[r²SCAN+rVV10] unpassivated Si(100) surface, p(2×2) reconstruction with buckled dimers, etch step CHF3(g) → CHF2 (on 1 Si) + F (on 1 Si) (CHF3 breaking its C-F bond), 1.18 nm² cell (remark: not checked against measurements): E_a from the adsorbed state = 0.49 eV, ΔE_TS (relative to the separated reactants) = 0.22 eV, barrier height for the reverse reaction = 2.90 eV, overall activation barrier (maximum energy increase from any state to a subsequent one) = 0.49 eV
[transition-state theory on r²SCAN+rVV10] non-crystalline HfO₂ with 6.7 surface OH groups per square nanometer, (cyclopentadienyl)tris(dimethylamido)hafnium adsorbed on a full inhibitor layer of butyltrihydroxysilane (bound by Si(nBu)(OH)3 + OH* → SiC4H11O3* + H2O; 4.2 per nm²), less one molecule per cell,, 1.19 nm² cell, gas at 10 Pa (remark: not checked against measurements; one patch of a glass that a learned potential made; the reference layer relaxed to a lower form; with estimated vibrations): log10(equilibrium coverage) of the molecularly adsorbed species at 250 °C, as a fraction of sites and with reactions neglected = -7.2